First-principles data

Calculations on LiS2Sm (R-3m, no. 166) with DFT-r2SCAN yield a G of 27 GPa and a tensile modulus of 69 GPa.
Calculations on Zr7TaO16 (P1) with DFT-r2SCAN yield a G of 105 GPa and a tensile modulus of 272 GPa.